Within PET-OMat-S (machine-learned potential), Al5Cu3NiPt (Cm, No. 8) (remark: without LO-TO splitting) is found to have a highest optical phonon frequency at Γ of 389 cm-1.